Calculated properties

Compound; System; Theory; Remark; ⁶³Cu isotropic hyperfine constant [MHz]
alpha-Al₂O₃; (Ga_{Al}–Cuᵢ) defect complex, charge +2, spin 1/2, about C1 symmetry, nucleus: Cu with 6 O at 1.90 to 2.04 Å and 2 Al at 2.24 to 2.25 Å, part of the defect and with the most spin; PBEsol on HSE06 geometries; "transition-metal guests' couplings missed their lab check; much of the isotropic part may be the PAW potential's error; the orbital term is left out, and may be large"; -155